Computed values

crystal & space group & case & method & remark & result \\
\hline
hydroxylated α-Al2O3(0001), with 15.3 bridging OH per nm² & - & reaction O-H* + SiMe3(NMe2) → O-SiMe3* + HNMe2 (first ligand exchange), 1.37 nm² cell & RPBE//r2SCAN+rVV10 & not checked against measurements; the by-product is still bonded & ΔE$_{rxn}$ from the separated reactants to the adsorbed products, prior to desorption 3.03 eV \\
ruthenium monoaluminide (RuAl) & Pm$\bar{3}$m & substitutional Ge on the Ru site (Ge$_\text{Ru}$) & RPBE + defect scattering theory & not checked against measurements & dilute-limit defect resistivity per at.% 7.35 μΩ cm per at.% \\
hydroxylated α-cristobalite SiO$_{2}$(101) with 4.9 single silanols per nm² & - & reaction O-H* + Si(OEt)4 → O-Si(OEt)3* + EtOH (first ligand exchange), periodic surface cell, 1.63 nm² & HSE06-D3(BJ)//r2SCAN+rVV10 & r2SCAN+rVV10 missed its lab check on barriers & activation energy with respect to the adsorbed reactant 1.36 eV; transition-state energy relative to the separated reactants 0.00 eV; activation energy of the reverse reaction starting from the adsorbed products 1.52 eV \\
isolated neutral Mo–W atom pair & - & lowest-energy state found, with respect to the isolated atoms & scalar-relativistic MP2 & not checked against measurements; lacks spin-orbit coupling, which matters here; far from CCSD(T), as second order isn't enough & interatomic potential at 1.6 Å -3.052 eV; interatomic potential at 1.8 Å -11.12 eV \\
bare (100) face of TiN & - & reaction [C4H9O3P]H* + RuCp2 → [C4H9O3P]Ru(C5H5)* + CpH (RuCp2 = bis(cyclopentadienyl)ruthenium) at a full inhibitor layer of butylphosphonic acid (bound by BuPO3H2 → PC4H10O3* + ½ H2; 5.6 per nm²), less one molecule per cell,, simulation cell cross-section 1.78 nm² & r2SCAN+rVV10 & - & H–C distance between the reacting atoms in the transition state 1.31 Å; Ru–O distance between the reacting atoms in the transition state 4.01 Å; O–H distance between the reacting atoms in the transition state 1.40 Å; shortest of 5 reacting Ru–C distances in the TS geometry 2.14 Å; reacting Ru-C distance at the transition state, longest of 5 2.36 Å \\
Si & Fd-3m & Rh on Si's site at the Frank partial of interstitial type, Burgers vector 1/3⟨111⟩, line along ⟨110⟩, fault plane (111), core structure: 5/7 ring, with every atom fourfold, one defect per 15.4 Å of line & HSE06 on r2SCAN geometries & the same calculation in r2SCAN missed its lab check & segregation energy to the dislocation with E$_{F}$ at VBM + 0.19 eV, sign chosen so that positive means attraction 1.24 eV; segregation energy to the dislocation with E$_{F}$ at VBM + 0.8 eV, sign chosen so that positive means attraction 1.48 eV \\
180° (100) wall between ferroelectric domains of Pca21 orthorhombic HfO$_{2}$ & - & with the tetragonal pattern reversed and the polar layers in register, strained across the polar axis by 0% along a and -1.5% along b & r2SCAN+rVV10 & not checked against measurements & wall energy 232.9 mJ/m²; barrier for the whole wall to move one step with oxygen crossing the cation plane 36.5 mJ/m²; change in polarisation across the wall, with O crossing the cation plane 134.9 μC/cm2; expansion perpendicular to the domain wall -5 pm \\
anatase-type SnO$_{2}$ & - & fully relaxed & DFT-LDA & the same calculation in r2SCAN+rVV10 missed its lab check & ΔE vs. rutile 270.1 meV per formula unit \\